According to r2SCAN, Ti₄Cd₂N (Fd-3m) has a compression modulus of 140 GPa.
According to r2SCAN, VCo4Be3 (Im-3m) has a compression modulus of 227 GPa.
At the r2SCAN+rVV10 level, Na₂GeSe₃ (P2₁/c) shows a compression modulus of 20 GPa.
According to r2SCAN, Co₃Ga₂ (R-3m) has a compression modulus of 143 GPa.